Formula & System & Functional & Remark & Result \\
\hline
regular Hf atom (as a self-trapping site) near the interface of HfO2/SiO2 on Si(110) & 0.5 Å into the amorphous SiO2 from interface 3, the second interface of SiO2 with HfO2, at a site bonded to 5 O, Fermi level at the VBM of Si & r²SCAN & one site in one model; not checked against measurements & formation energy from the neutral site as built, charge 0 0.00 eV \\
normal Ge-Si bond in the near-interface region of the SiO$_{2}$/Ge(001) stack & 0.2 Å into the amorphous SiO2 from interface 2, at a site bonded to 2 Ge + 1 O + 1 Si, Fermi level at the VBM of Ge & HSE & one site in one model; includes a wider rearrangement of the stack; the defect moves or rebonds away from this site; not checked against measurements & formation energy from the neutral site as built, charge +1 0.23 eV \\